DFT results

When NiFe (R-3m) is calculated with DFT-PBE (remark: doubtful: it includes the strain energy of another functional's geometry), the total energy with respect to the CsCl structure type is -77.06 meV per atom.

We ran PET-OMat-S (machine-learned potential) on LiAu (I4_1/amd) and found that its total energy with respect to the CsCl structure type is 43.75 meV per atom.

When B2 W0.5Mo0.5 (initial structure: P4/mmm) is calculated with DFT-PBE (remark: doubtful: it includes the strain energy of another functional's geometry), the total energy with respect to the CsCl structure type is 2.07 meV per atom.

We ran MACE-MPA-0 (machine-learned potential) on AgZn (R-3m) and found that its total energy with respect to the CsCl structure type is 8.50 meV per atom.

We ran DFT-r2SCAN on rock salt NaBr (Fm-3m) and found that its total energy with respect to the CsCl structure type is -163.6 meV per atom.

When NaCl-type TlI is calculated with r2SCAN+rVV10, the total energy with respect to the CsCl structure type is 7.77 meV per atom.

When fct CoPt is calculated with DFT-PBE (remark: doubtful: it includes the strain energy of another functional's geometry), the total energy with respect to the CsCl structure type is -176.6 meV per atom.

We ran MEAM (force field) on TiPd (R-3m) and found that its total energy with respect to the CsCl structure type is 230.8 meV per atom.

We ran PET-OMat-S (machine-learned potential) on CoTi (R-3m) and found that its total energy with respect to the CsCl structure type is 319.9 meV per atom.

We ran DFT-PBEsol on TiZn (R-3m) (remark: doubtful: it includes the strain energy of another functional's geometry) and found that its total energy with respect to the CsCl structure type is 163.6 meV per atom.

When GaBi (P6_3/mmc) is calculated with DFT-PBEsol (remark: doubtful: it includes the strain energy of another functional's geometry), the total energy with respect to the CsCl structure type is 13.98 meV per atom.